| crystal | case | method | remark | result |
|---|---|---|---|---|
| amorphous In-Ga-Zn oxide (In:Ga:Zn = 3:1:1) | O atom (bonded to 3 In; to 4 In without the defect; 3.81 Å from the defect) at interstitial H (charge +1; as a hydroxyl; nearest metals In at 2.3 Å, In at 2.6 Å, In at 2.7 Å, In at 2.9 Å and In at 3.3 Å) | r2SCAN | such values missed their lab check; a learned potential made the glass; includes a lasting rearrangement of the glass | C_Q (e²qQ/h) of ¹⁷O 3.89 MHz; η (EFG) 0.58 |
| amorphous In-Ga-O with In:Ga = 2:1 | O atom (bonded to 3 In; 3.73 Å from the defect) at interstitial H (charge +1; as a hydroxyl; nearest metals In at 2.3 Å, In at 2.5 Å, In at 2.8 Å, In at 2.8 Å and In at 2.8 Å) | r2SCAN | such values missed their lab check; a learned potential made the glass; the sign means little, as η is near 1 | C_Q (e²qQ/h) of ¹⁷O 4.46 MHz; η (EFG) 0.97 |
| amorphous In-Ga oxide (In:Ga = 1:5) | O atom (bonded to 1 In and 3 Ga; 2.39 Å from the defect) at an O vacancy (charge 0; the missing O was bonded to 1 In and 2 Ga; nearest metals In at 1.4 Å, Ga at 1.5 Å, Ga at 2.5 Å, In at 3.4 Å and Ga at 3.6 Å) | LAK on r2SCAN geometries | such values missed their lab check; a learned potential made the glass | C_Q (e²qQ/h) of ¹⁷O 3.73 MHz |
| amorphous mixed oxide of indium, gallium and zinc in the atomic proportions 1:4:1 | O atom (bonded to 3 Ga; 3.17 Å from the defect) at interstitial H (charge -1; as a hydroxyl; nearest metals Ga at 2.4 Å, Zn at 2.4 Å, Ga at 2.5 Å, Ga at 2.5 Å and In at 2.8 Å) | LAK on r2SCAN geometries | such values missed their lab check; a learned potential made the glass; metals trap two of the electrons, and in HSE06 such forms are almost never as stable as charge +1 | C_Q (e²qQ/h) of ¹⁷O 4.96 MHz |
| amorphous In-Ga-Zn oxide (In:Ga:Zn = 10:1:1) | O atom (bonded to 4 In; 3.51 Å from the defect) at interstitial H (charge -1; as a hydroxyl; nearest metals In at 2.5 Å, In at 2.6 Å, In at 2.7 Å, In at 2.7 Å and In at 3.0 Å) | r2SCAN | such values missed their lab check; a learned potential made the glass; it may ionize in a larger cell; metals trap two of the electrons, and in HSE06 such forms are almost never as stable as charge +1; includes a lasting rearrangement of the glass | C_Q (e²qQ/h) of ¹⁷O -3.05 MHz; η (EFG) 0.34 |
| amorphous Ga2O3 | O atom (bonded to 3 Ga; 2.93 Å from the defect) at an O vacancy holding two H (charge +2; as one H on metal and a hydroxyl; the missing O was bonded to 3 Ga; nearest metals Ga at 1.8 Å, Ga at 1.8 Å, Ga at 2.3 Å, Ga at 2.9 Å and Ga at 3.3 Å) | HSE06 on r2SCAN geometries | such values missed their lab check; a learned potential made the glass | C_Q (e²qQ/h) of ¹⁷O 5.63 MHz |
| amorphous mixed oxide of indium, gallium and zinc in the atomic proportions 2:3:1 | O atom (bonded to 2 In and 1 Ga at 1.83 to 2.19 Å), undefected host, quenched structure no. 6 | HSE06 on r2SCAN geometries | such values missed their lab check; a learned potential made the glass | C_Q (e²qQ/h) of ¹⁷O 5.76 MHz |
| amorphous mixed oxide of indium, gallium and zinc in the atomic proportions 1:3:6 | O atom (bonded to 1 In, 1 Ga and 2 Zn; 3.26 Å from the defect) at interstitial H (charge -1; as a hydroxyl; nearest metals Zn at 2.6 Å, Zn at 2.6 Å, Zn at 2.6 Å, Ga at 2.6 Å and Zn at 2.8 Å) | HSE06 on r2SCAN geometries | such values missed their lab check; a learned potential made the glass; it may ionize in a larger cell; metals trap two of the electrons, and in HSE06 such forms are almost never as stable as charge +1; includes a lasting rearrangement of the glass | C_Q (e²qQ/h) of ¹⁷O 3.01 MHz |
| amorphous In-Ga-Zn oxide (In:Ga:Zn = 3:2:1) | O atom (bonded to 3 In and 1 Ga; 3.02 Å from the defect) at an O vacancy with one H 2.0 Å away (charge -1; as H on metal; the missing O was bonded to 3 In and 1 Ga; the metals nearest to the vacant site are Ga at 1.8 Å, In at 1.8 Å, In at 2.2 Å, In at 2.4 Å and Ga at 3.8 Å) | HSE06 on r2SCAN geometries | such values missed their lab check; a learned potential made the glass; it may ionize in a larger cell; metals trap two of the electrons, and in HSE06 such forms are almost never as stable as charge +1 | C_Q (e²qQ/h) of ¹⁷O 3.21 MHz |
| amorphous In-Ga-Zn oxide (In:Ga:Zn = 4:1:1) | O atom (bonded to 2 In and 1 Zn at 1.85 to 2.23 Å), defect-free, quenched sample 7 | r2SCAN | such values missed their lab check; a learned potential made the glass | C_Q (e²qQ/h) of ¹⁷O 4.12 MHz; η (EFG) 0.26 |
| amorphous Ga-Zn-O with Ga:Zn = 5:1 | O atom (bonded to 3 Ga; 3.66 Å from the defect) at interstitial H (charge +1; as a hydroxyl; nearest metals Ga at 2.5 Å, Ga at 2.6 Å, Ga at 3.1 Å, Ga at 3.4 Å and Ga at 3.5 Å) | r2SCAN | such values missed their lab check; a learned potential made the glass | C_Q (e²qQ/h) of ¹⁷O 4.77 MHz; η (EFG) 0.77 |
| amorphous Ga-Zn-O with Ga:Zn = 1:5 | O atom (bonded to 1 Ga and 3 Zn; 2.76 Å from the defect) at an O vacancy with one H 2.8 Å away (charge -1; as H on metal; the missing O was bonded to 1 Ga and 2 Zn; the metals nearest to the vacant site are Zn at 1.5 Å, Ga at 1.6 Å, Zn at 1.9 Å, Zn at 3.2 Å and Zn at 3.5 Å) | HSE06 on r2SCAN geometries | such values missed their lab check; a learned potential made the glass; metals trap two of the electrons, and in HSE06 such forms are almost never as stable as charge +1 | C_Q (e²qQ/h) of ¹⁷O -4.88 MHz |
| amorphous In-Zn-O with In:Zn = 1:3 | O atom (bonded to 1 In and 3 Zn; 2.96 Å from the defect) at interstitial H (charge -1; as H on metal; nearest metals Zn at 1.6 Å, Zn at 1.9 Å, In at 2.2 Å, Zn at 3.0 Å and Zn at 3.1 Å) | r2SCAN | such values missed their lab check; a learned potential made the glass; usually not the lowest form at this charge | C_Q (e²qQ/h) of ¹⁷O -4.00 MHz; η (EFG) 0.52 |
| amorphous In2O3 | O atom (bonded to 4 In; 3.19 Å from the defect) at an O vacancy holding one H (charge +1; as H on metal; the missing O was bonded to 4 In; nearest metals In at 2.3 Å, In at 2.4 Å, In at 2.5 Å, In at 2.5 Å and In at 3.0 Å) | r2SCAN | such values missed their lab check; a learned potential made the glass | C_Q (e²qQ/h) of ¹⁷O -1.40 MHz; η (EFG) 0.74 |
| amorphous In-Zn oxide (In:Zn = 5:1) | O atom (bonded to 3 In; 2.24 Å from the defect) at an O vacancy (charge +2; the missing O was bonded to 3 In; nearest metals In at 2.5 Å, In at 2.6 Å, In at 2.6 Å, In at 3.4 Å and In at 3.4 Å) | LAK on r2SCAN geometries | such values missed their lab check; a learned potential made the glass; the sign means little, as η is near 1 | C_Q (e²qQ/h) of ¹⁷O -2.37 MHz |
| amorphous In-Zn oxide (In:Zn = 2:1) | O atom (bonded to 2 In and 1 Zn; 3.94 Å from the defect) at interstitial H (charge +1; as a hydroxyl; nearest metals In at 2.7 Å, In at 2.8 Å, Zn at 2.8 Å, In at 2.9 Å and In at 3.1 Å) | HSE06 on r2SCAN geometries | such values missed their lab check; a learned potential made the glass | C_Q (e²qQ/h) of ¹⁷O 4.50 MHz |
| amorphous Ga-Zn-O with Ga:Zn = 1:2 | O atom (bonded to 2 Ga and 1 Zn; 3.29 Å from the defect) at an O vacancy (charge 0; the missing O was bonded to 1 Ga and 3 Zn; nearest metals Zn at 1.4 Å, Ga at 1.7 Å, Zn at 2.5 Å, Zn at 2.7 Å and Zn at 2.8 Å) | LAK on r2SCAN geometries | such values missed their lab check; a learned potential made the glass | C_Q (e²qQ/h) of ¹⁷O 4.11 MHz |
| amorphous mixed oxide of indium, gallium and zinc in the atomic proportions 1:1:2 | O atom (bonded to 3 In and 1 Zn; 2.56 Å from the defect) at an O vacancy holding one H (charge -1; as H on metal; the missing O was bonded to 1 In, 1 Ga and 2 Zn; nearest metals In at 1.6 Å, Ga at 1.6 Å, Zn at 2.5 Å, Ga at 2.9 Å and Zn at 2.9 Å) | HSE06 on r2SCAN geometries | such values missed their lab check; a learned potential made the glass; metals trap two of the electrons, and in HSE06 such forms are almost never as stable as charge +1; the sign means little, as η is near 1 | C_Q (e²qQ/h) of ¹⁷O -2.06 MHz |
| amorphous Ga-Zn-O with Ga:Zn = 2:1 | O atom (bonded to 1 Ga and 2 Zn; 3.83 Å from the defect) at an O vacancy (charge +2; the missing O was bonded to 2 Ga and 2 Zn; nearest metals Ga at 2.2 Å, Zn at 2.4 Å, Ga at 2.4 Å, Zn at 2.7 Å and Zn at 2.8 Å) | LAK on r2SCAN geometries | such values missed their lab check; a learned potential made the glass | C_Q (e²qQ/h) of ¹⁷O 5.09 MHz |
| amorphous mixed oxide of indium, gallium and zinc in the atomic proportions 1:2:1 | O atom (bonded to 1 In and 2 Ga at 1.91 to 2.15 Å), undefected host, quenched structure no. 8 | HSE06 on r2SCAN geometries | such values missed their lab check; a learned potential made the glass | C_Q (e²qQ/h) of ¹⁷O 7.00 MHz |
| amorphous In-Ga-O with In:Ga = 1:2 | O atom (bonded to 3 In at 2.05 to 2.15 Å), undefected host, quenched structure no. 8 | HSE06 on r2SCAN geometries | such values missed their lab check; a learned potential made the glass | C_Q (e²qQ/h) of ¹⁷O 6.21 MHz |
| amorphous mixed oxide of indium, gallium and zinc in the atomic proportions 3:1:2 | O atom (bonded to 1 In, 1 Ga and 2 Zn; 3.94 Å from the defect) at interstitial H (charge -1; as H on metal; nearest metals Ga at 1.7 Å, In at 1.9 Å, In at 2.3 Å, Zn at 3.2 Å and Ga at 3.5 Å) | HSE06 on r2SCAN geometries | such values missed their lab check; a learned potential made the glass; usually not the lowest form at this charge | C_Q (e²qQ/h) of ¹⁷O -2.62 MHz |
| amorphous In-Ga-Zn oxide (In:Ga:Zn = 2:1:1) | O atom (bonded to 3 In and 1 Ga; 3.79 Å from the defect) at interstitial H (charge +1; as a hydroxyl; nearest metals In at 2.5 Å, In at 2.5 Å, Ga at 2.5 Å, Ga at 2.5 Å and In at 2.9 Å) | r2SCAN | such values missed their lab check; a learned potential made the glass | C_Q (e²qQ/h) of ¹⁷O 2.78 MHz; η (EFG) 0.33 |
| amorphous In-Ga-O with In:Ga = 3:1 | O atom (bonded to 4 In at 2.07 to 2.36 Å), undefected host, quenched structure no. 5 | HSE06 on r2SCAN geometries | such values missed their lab check; a learned potential made the glass | C_Q (e²qQ/h) of ¹⁷O 2.37 MHz |